r2SCAN run on TaN (P-6m2), cleavage through a sheet of Pd on Ta sites in the (10-10) plane, WC-type structure, 2.95 Pd per nm² or 1 per 4 primitive cells of the plane, neutral cell, cut between atomic planes 1.70 Å apart, with N outermost on one side and Ta on the other (remark: not checked against measurements; r2SCAN probably overstates the clean faces' magnetism) finished: change in rigid work of separation per Pd atom relative to the pure crystal = -4.53 eV, maximum traction under rigid separation = 42.9 GPa, relative change in cohesive strength (peak traction) vs. the pure crystal = -31.8 %